Formula & Theory & Activation entropy at 298 K and 1 bar (from separated reactants, triplet path) [J/(mol K)] & Zero-point contribution to the activation enthalpy (from separated reactants, triplet path) [kJ/mol] \\
\hline
the gas-phase oxygen transfer Mo(CH2CHCHCH2)2 + N2O → MoO(CH2CHCHCH2)2 + N2 & ωB97X-D3(BJ) & -157.1 & -0.4 \\